Computed values

| Crystal | Space group | Case | Functional | Remark | Result |
|---|---|---|---|---|---|
| CaTi(PO4)2 | C2/m | holes | r2SCAN with spin–orbit coupling | - | highest power factor over relaxation time (300 K) 17 ×10¹⁰ W/(m K² s); highest power factor over relaxation time (600 K) 27 ×10¹⁰ W/(m K² s); highest power factor over relaxation time (900 K) 32 ×10¹⁰ W/(m K² s) |
| Ba2Ni5Ge4 | C2/m | - | r2SCAN | - | phonon energy below which half of the resistivity at 77 K lies 8.2 meV |
| In2SbP | I-42d | - | r2SCAN+rVV10 and r2SCAN | - | electron Frohlich coupling 0.059; electron polaron binding 1.9 meV; electron polaron mass 0.039 m_e; hole Frohlich coupling 0.153; hole polaron binding 5.0 meV; mean longitudinal polar phonon 32 meV |
| TeSe2 | R-3m | holes | r2SCAN with spin–orbit coupling | The undoped crystal's own electrons and holes change the coefficient by 10 μV/K or more up to 10¹⁹ per cm³ at 300 K, up to 10²⁰ at 600 K and up to 10²⁰ at 900 K, and the second set's often at heavier doping and lower temperature too. Those values, of which some even have their sign reversed, hang on the gap, and on giving electrons and holes the same relaxation time. r2SCAN usually makes a gap too narrow. HSE06 gives these bands a gap of 0.32 eV | Seebeck coefficient at 600 K (doping 1e+18 per cm³) -39 μV/K; Seebeck coefficient at 600 K (doping 1e+19 per cm³) 103 μV/K; Seebeck coefficient at 600 K (doping 1e+20 per cm³) 247 μV/K; Seebeck coefficient at 600 K (doping 1e+21 per cm³) 88 μV/K |
| thulium antimonide (TmSb) | Fm-3m | electrons | HSE06 | - | Seebeck coefficient at 900 K (doping 1e+18 per cm³) -13 μV/K; Seebeck coefficient at 900 K (doping 1e+19 per cm³) -13 μV/K; Seebeck coefficient at 900 K (doping 1e+20 per cm³) -15 μV/K; Seebeck coefficient at 900 K (doping 1e+21 per cm³) -24 μV/K |
| dysprosium(III) sulfide (Dy2S3) | Pnma | - | r2SCAN | - | formation energy -2.40 eV per atom |
| DyNbO4 | I41/a | - | r2SCAN | without LO-TO splitting | highest zone-center phonon 803 cm⁻¹ |
| Li2B2O4(OH)4 | P2_1/c | T/K = 300 | r2SCAN+rVV10 | - | frequency below which heat is carried (50%) 73 cm-1; frequency below which heat is carried (90%) 141 cm-1 |
| copper(I) tetraiodomercurate(II) (Cu2HgI4) | P-42m | - | r2SCAN+rVV10 and r2SCAN | - | strongest infrared line 118 cm-1; strongest infrared line's intensity 173 km/mol; total infrared intensity 380 km/mol; highest polar longitudinal frequency 144 cm-1 |
| Co5PtS8 | F-43m | T/K = 300 | r2SCAN | - | cubic forces at classical thermal displacements percent of harmonic 17; four phonon percent of heat carrying phonons scattering 4; tunnelling percent of conductivity 2 |
| Y3NS3 | Pnma | at 600 K | r2SCAN | - | cubic forces at classical thermal displacements percent of harmonic 22; four phonon percent of heat carrying phonons scattering 11; tunnelling percent of conductivity 17 |
| CaLaBiFeO6 | Pc | at 300 K | r2SCAN+U | - | frequency below which heat is carried (50%) 45 cm-1; frequency below which heat is carried (90%) 247 cm-1 |
| Ba4Mn2O7 | Cmce | - | r2SCAN+U | - | isochoric specific heat at 298 K 0.359 J/(g K) |
| CdAl4Sb4S | R3m | - | r2SCAN+rVV10 | - | mean on site force constant (Cd) 71 N/m; mean on site force constant (Al) 144 N/m; mean on site force constant (Sb) 151 N/m; mean on site force constant (S) 114 N/m |
| high-temperature clinoenstatite (magnesium metasilicate) | C2/c | - | r2SCAN | - | mean on site force constant (Mg) 173 N/m; mean on site force constant (Si) 757 N/m; mean on site force constant (O) 340 N/m |
| Mg2CdZnS4 | I-42m | - | r2SCAN | signs depend on the cell's orientation | Pockels coefficient (r63) 1.37 pm/V; Pockels coefficient (r41) 1.18 pm/V |